DFT results

| Formula | Space group | Functional | Remark | Magnetic moment per atom [μB/atom] |
|---|---|---|---|---|
| Li$_5$Ir$_2$PdPt$_2$ | Amm2, #38 | r²SCAN+rVV10 | - | 0.00 |
| In7Pd2Pr | #139 | r²SCAN+rVV10 | 4f moments left out | 0.00 |
| wolframite-type ScTaO$_4$ | - | r²SCAN+rVV10 | - | 0.00 |
| AuSbTe | C2/c | r2SCAN meta-GGA | - | 0.00 |
| RbSb$_3$Se$_5$ | Pnma, #62 | r²SCAN+rVV10 | - | 0.00 |
| alpha-NaFeO2-type SrHfN$_2$ | R$\bar{3}$m, #166 | r2SCAN meta-GGA | - | 0.00 |
| Ge$_2$(OH)$_3$F | P31m, #157 | r2SCAN meta-GGA | - | 0.00 |
| RuAsP | P2$_1$/c, #14 | r²SCAN+rVV10 | - | 0.00 |